First-principles data

formula	space group	case	theory	result
rhombohedral Cl3CsGe	R3m	(0001) in-plane biaxial strain of -0.75%	DFT (PBE)	lowest zone-center optical phonon frequency (negative if imaginary) 24.66 cm^-1
NbO4Y	P2/c	(010) biaxial strain, ε_∥ = +2%, ε_⊥ = 0	SevenNet-l3i5 (machine-learned potential)	energy difference ΔE with respect to the unstrained lattice 11.54 meV/atom; ⟨σ_∥⟩ (tension positive) 6.984 GPa